We ran r2SCAN+rVV10 on the reaction Zn-O-H* + InMe3 → Zn-O-InMe2* + CH4 (next cycle's ligand exchange; following O-H* + ZnMe2 → O-ZnMe* + CH4 and then O-ZnMe* + H2O → O-Zn(OH)* + CH4; the grafted Zn is bonded to one O and one OH of the surface) on α-cristobalite SiO2(101) with 4.9 single silanols per nm² (1.63 nm² cell) and found that its highest occupied level of the slab relative to the vacuum level before the reaction is -7.45 eV, its lowest unoccupied eigenvalue of the slab prior to the step (E_vac = 0) is -1.85 eV and its surface-normal dipole of the simulation cell at the TS minus that of the surface before reaction (positive outwards) is 0.16 e Å.